Within rVV10, wolframite-type magnesium molybdate is found to have a ΔE relative to Cmcm of -3.65 meV per atom. ZrSi (zirconium monosilicide) (F-43m, no. 216) was studied in PET-OMAD-S (machine-learned potential), where its ΔE relative to Cmcm equals 1501 meV per atom. ZrSi2 (zirconium disilicide) (P6_222, no. 180) was studied in MACE-MPA-0 (machine-learned potential), where its ΔE relative to Cmcm equals 154.2 meV per atom. CoB (Pnma) was studied in TM (remark: doubtful: it includes the strain energy of another functional's geometry), where its ΔE relative to Cmcm equals -23.52 meV per atom. NbSi (Fm-3m, no. 225) was studied in MACE-MPA-0 (machine-learned potential), where its ΔE relative to Cmcm equals 357.4 meV per atom. Within SevenNet-l3i5 (machine-learned potential), FeB-type hafnium monosilicide is found to have a ΔE relative to Cmcm of -1.86 meV per atom.